DFT results

| Formula | Case | Theory | Remark | Quadrupole coupling C_Q of ¹¹⁵In [MHz] |
|---|---|---|---|---|
| melt-quenched amorphous InGaZnO4 (quench rate 270 K/ps) | In atom (bonded to 6 O; 3.65 Å from the defect) at interstitial H (charge +1; as a hydroxyl; nearest metals Zn at 2.6 Å, Zn at 2.6 Å, Zn at 2.7 Å, In at 2.9 Å and Ga at 3.1 Å) | LAK on r²SCAN geometries | such values missed their lab check, which had only other elements; a learned potential made the glass | 229 |